MACE-MPA-0 (machine-learned potential) run on trigonal Ba3Au2Cd2As4 [P-3m1] finished: formation enthalpy = -0.80 eV per atom
r2SCAN meta-GGA run on monoclinic IrAgCu3 [Cm] finished: formation enthalpy = 0.11 eV per atom
SCAN+rVV10 run on HfZrSi4C6 [Cm] (remark: doubtful: it includes the strain energy of another functional's geometry) finished: formation enthalpy = -0.17 eV per atom
PET-OMAD-S (machine-learned potential) run on orthorhombic SrPtBi2 [Cmmm] finished: formation enthalpy = -0.57 eV per atom
DFT-LDA run on trigonal HfPtS2Se2 [P-3m1] finished: formation enthalpy = -1.04 eV per atom
PET-MAD-S 1.6+D3(BJ) (machine-learned potential) run on rhombohedral ordered BaTe0.25Se0.75 [R-3m] finished: formation enthalpy = -2.37 eV per atom
HSE06 hybrid DFT run on rhombohedral ordered In0.6Ga0.2Al0.2N [R3m] (remark: doubtful: it includes the strain energy of another functional's geometry) finished: formation enthalpy = -0.25 eV per atom
DFT (PBEsol) run on triclinic Ag2HPS4 [P1] finished: formation enthalpy = -0.19 eV per atom
DFT (PBEsol) run on tetragonal ZrRhCuSi2 [I-4m2] finished: formation enthalpy = -0.81 eV per atom
HSE06+D3(BJ) run on trigonal ordered WZrS3.5Se0.5 [P3m1] finished: formation enthalpy = -1.17 eV per atom
rev-vdW-DF2 run on monoclinic Ag2CdSiSTe3 [Cm] finished: formation enthalpy = -0.19 eV per atom
PBEsol+SOC run on NaLiRaSnSe4 [I-4] (remark: doubtful: it includes the strain energy of another functional's geometry) finished: formation enthalpy = -1.12 eV per atom